Mo8Sn in I4/mmm
functional: DFT-r2SCAN
density of states within about 0.2 eV of the Fermi level: 0.784 states/eV per atom

MnRh₂WO₈ in #65, -3.6% biaxial strain in the (100) plane
functional: DFT-r2SCAN
longest distance from W to its first shell of neighbours: 1.928 Å
strain normal to the (100) plane: 1.705 %